Zr2NiPdCu2Al2 (P-4m2, No. 115); r2SCAN; modulus of the aluminum nuclear quadrupole coupling e²Qq/h: 0.405 MHz; highest-frequency Al NQR line: 0.121 MHz
Sc3Zn4Ga2 (C2/m, No. 12); r2SCAN; average atomic basin volume of scandium from Bader analysis: 12.0 Å^3; average atomic basin volume of zinc from Bader analysis: 18.9 Å^3; average atomic basin volume of gallium from Bader analysis: 21.6 Å^3
Li8Be5(BO3)6 (P-1, No. 2); r2SCAN; electron effective mass m_e* at 6° to [011]: 0.50 m_e; electron mass in a direction 5° away from the perpendicular to the b–c plane: 0.81 m_e; electron effective mass m_e* at 4° to [01−1]: 0.87 m_e
TaNb3(PO4)6 (R3, No. 146); r2SCAN; average atomic basin volume of tantalum from Bader analysis: 8.9 Å^3; average atomic basin volume of niobium from Bader analysis: 9.8 Å^3; average atomic basin volume of phosphorus from Bader analysis: 2.8 Å^3; average atomic basin volume of oxygen from Bader analysis: 16.5 Å^3
NbWFe4 (F-43m, No. 216); r2SCAN; net magnetic moment μ: 1.6 μB per atom
CrAu8 (I4/mmm, No. 139); r2SCAN; ratio of absorption cross-section to particle volume for a small sphere suspended in water at wavelengths of 400 to 700 nm: 27 μm²/μm³; ratio of absorption cross-section to particle volume for a small sphere suspended in water at wavelengths of 700 to 1350 nm: 3.0 μm²/μm³
Ni5Cu3 (Cmmm); r2SCAN; (ρλ)_max (worst transport axis): 8.54 ×10⁻¹⁶ Ω m²; transport spin polarisation: 55 %
CrMnP2 (Pmc21, No. 26); r2SCAN; maximum sphere-projected spin moment: 3.00 μ_B; mean spin splitting ⟨ΔE_s⟩ of the filled bands (topmost 1 eV): 0.083 eV; average spin splitting in the lowest 1 eV of unoccupied states: 0.052 eV; maximum current spin polarization: 20 %; total energy of the lowest non-AM ordering minus that of the lowest AM ordering: 13 meV per magnetic atom
Sc3Pt2Ga (P4/mmm, No. 123); r2SCAN; Drude plasma frequency: 4.88 eV; root-mean-square Fermi velocity: 6.03 ×10⁵ m/s; product of resistivity and mean free path: 13.3 ×10⁻¹⁶ Ω m²; smallest principal plasma frequency: 3.48 eV; plasma frequency along the direction where it is highest: 5.45 eV; ρλ along the most favorable axis: 10.8 ×10⁻¹⁶ Ω m²
Cs2MgHf2Te6 (C2/m, No. 12); r2SCAN+rVV10; computed VBM–CBM gap: 0.9 eV
SrNiSnAs (Cmcm, No. 63); r2SCAN; modulus of the nickel nuclear quadrupole coupling e²Qq/h: 5.03 MHz; highest-frequency Ni NQR line: 2.59 MHz; zz component of the Sn electric-field-gradient tensor in its principal axis system: -14.2 ×10²¹ V/m²; η_Q(Sn): 0.17; zz component of the As electric-field-gradient tensor in its principal axis system: 22.6 ×10²¹ V/m²; η_Q(As): 0.58
TaCo4Al5 (P4/mmm, No. 123); r2SCAN; stiffness coefficient c11: 320 GPa; stiffness coefficient c12: 101 GPa; stiffness coefficient c13: 125 GPa; stiffness coefficient c33: 258 GPa; stiffness coefficient c44: 152 GPa; stiffness coefficient c66: 122 GPa